DFT results

HSE06+BSE predicts that PbRb2F2Cl2 (space group I4/mmm, #139) has an EB of the lowest-lying direct exciton of 0.760 eV, an optical gap (lowest bright exciton) of 3.740 eV and a refractive index at λ = 589 nm from the Bethe–Salpeter equation of 1.890.

HSE06+BSE gives Ruddlesden-Popper Zn2K3F7 (+2.4% biaxial strain in (100), no Poisson relaxation) an EB of the lowest-lying direct exciton of 1.443 eV, an optical gap (lowest bright exciton) of 6.352 eV and a refractive index at λ = 589 nm from the Bethe–Salpeter equation of 1.506.

HSE06+BSE predicts that NaCl-type strontium monoxide (uniaxial [110] strain of +0.5%) has an EB of the lowest-lying direct exciton of 0.431 eV, an optical gap (lowest bright exciton) of 4.433 eV and a refractive index at λ = 589 nm from the Bethe–Salpeter equation of 2.070. In the lab, unstrained SrO (Fm-3m) shows a refractive index of 1.87 (average index).

HSE06+BSE gives YLi2O6I (space group R-3, #148) (4 GPa) an EB of the lowest-lying direct exciton of 1.598 eV, an optical gap (lowest bright exciton) of 4.375 eV and a refractive index at λ = 589 nm from the Bethe–Salpeter equation of 1.952.

G0W0+BSE gives BiHgKF6 (space group P-6, #174) an EB of the lowest-lying direct exciton of 1.792 eV, an optical gap (lowest bright exciton) of 5.453 eV and a refractive index at λ = 589 nm from the Bethe–Salpeter equation of 1.744.

HSE06+BSE predicts that Rb2ZnF4 (rubidium tetrafluorozincate) (space group I4/mmm, #139) (in the unit cell of Rb2CdF4) has an EB of the lowest-lying direct exciton of 1.950 eV, an optical gap (lowest bright exciton) of 5.721 eV and a refractive index at λ = 589 nm from the Bethe–Salpeter equation of 1.523.

HSE06+BSE gives ZnPbRb2F6 (space group Fm-3m, #225) an EB of the lowest-lying direct exciton of 1.154 eV, an optical gap (lowest bright exciton) of 5.194 eV and a refractive index at λ = 589 nm from the Bethe–Salpeter equation of 1.704.

HSE06+BSE predicts that SrHfO3 (strontium hafnium oxide) (space group Cmcm, #63) (biaxially strained by -1.5% in the (001) plane) has an EB of the lowest-lying direct exciton of 0.442 eV and a refractive index at λ = 589 nm from the Bethe–Salpeter equation of 2.105.

HSE06+BSE gives LaH2Br (space group R-3m) (at 1.5 GPa) (remark: doubtful) an EB of the lowest-lying direct exciton of 0.506 eV, an optical gap (lowest bright exciton) of 3.231 eV and a refractive index at λ = 589 nm from the Bethe–Salpeter equation of 2.369.

HSE06+BSE predicts that Pb5SnO8 (space group P-1, #2) has an EB of the lowest-lying direct exciton of 0.581 eV, an optical gap (lowest bright exciton) of 3.185 eV and a refractive index at λ = 589 nm from the Bethe–Salpeter equation of 2.618.

G0W0+BSE predicts that orthorhombic lanthanum yttriate (biaxially strained by +1.2% in the (001) plane) (remark: doubtful) has an EB of the lowest-lying direct exciton of 0.704 eV, an optical gap (lowest bright exciton) of 6.695 eV and a refractive index at λ = 589 nm from the Bethe–Salpeter equation of 2.012.

HSE06+BSE gives Al2ScN3 (space group P3m1, #156) (12 GPa) an EB of the lowest-lying direct exciton of 0.476 eV, an optical gap (lowest bright exciton) of 3.876 eV and a refractive index at λ = 589 nm from the Bethe–Salpeter equation of 2.451.

G0W0+BSE gives TaLi7O6 (space group R3, #146) (+2.4% strain along [0001], no Poisson relaxation) an EB of the lowest-lying direct exciton of 1.929 eV, an optical gap (lowest bright exciton) of 5.260 eV and a refractive index at λ = 589 nm from the Bethe–Salpeter equation of 1.902.

HSE06+BSE gives SrGeP2O8 (space group C2/m, #12) (uniaxial [010] strain of -1%) an EB of the lowest-lying direct exciton of 1.212 eV and a refractive index at λ = 589 nm from the Bethe–Salpeter equation of 1.743.

G0W0+BSE gives Tl2SeSO5 (space group P1, #1) an EB of the lowest-lying direct exciton of 1.128 eV, an optical gap (lowest bright exciton) of 4.469 eV and a refractive index at λ = 589 nm from the Bethe–Salpeter equation of 1.962.

HSE06+BSE gives HgBaF4 (space group P4/mmm, #123) an EB of the lowest-lying direct exciton of 1.357 eV, a reflectance at 589 nm of 7.613 % and a real part of the complex refractive index at 589 nm of 1.762.

HSE06+BSE predicts that ringwoodite (dimagnesium silicate) has an EB of the lowest-lying direct exciton of 0.624 eV and a refractive index at λ = 589 nm from the Bethe–Salpeter equation of 1.742. When Mg2SiO4 (forsterite) is measured, the refractive index is 1.67 (at 589 nm, single value for birefringent crystal).

HSE06+BSE predicts that NbLaCa2O6 (space group R3, #146) (remark: doubtful) has an EB of the lowest-lying direct exciton of 1.127 eV, an optical gap (lowest bright exciton) of 4.579 eV and a refractive index at λ = 589 nm from the Bethe–Salpeter equation of 2.144.

HSE06+BSE gives GaCsS2 (space group C2, #5) an EB of the lowest-lying direct exciton of 1.221 eV and a refractive index at λ = 589 nm from the Bethe–Salpeter equation of 2.053.

HSE06+BSE predicts that double perovskite strontium aluminum niobate (biaxially strained by -0.5% in the (110) plane) has an EB of the lowest-lying direct exciton of 0.715 eV and a refractive index at λ = 589 nm from the Bethe–Salpeter equation of 2.196.

HSE06+BSE gives MgLi2Cl4 (space group Cmmm, #65) an EB of the lowest-lying direct exciton of 0.682 eV, an optical gap (lowest bright exciton) of 6.618 eV and a refractive index at λ = 589 nm from the Bethe–Salpeter equation of 1.838.

HSE06+BSE predicts that W2InCsO8 (space group P-3m1, #164) (biaxially strained by -3% in the (10-10) plane) has an EB of the lowest-lying direct exciton of 2.197 eV, an optical gap (lowest bright exciton) of 4.621 eV and a refractive index at λ = 589 nm from the Bethe–Salpeter equation of 1.786.

HSE06+BSE predicts that CuBC4N4 (copper(I) tetracyanoborate) (space group P-43m, #215) (biaxially strained by -1.2% in the (111) plane) has an EB of the lowest-lying direct exciton of 1.553 eV, an optical gap (lowest bright exciton) of 3.485 eV and a refractive index at λ = 589 nm from the Bethe–Salpeter equation of 1.967.

HSE06+BSE predicts that VNa2KO4 (space group I-42m, #121) has an EB of the lowest-lying direct exciton of 2.835 eV, an optical gap (lowest bright exciton) of 3.161 eV and a refractive index at λ = 589 nm from the Bethe–Salpeter equation of 1.804.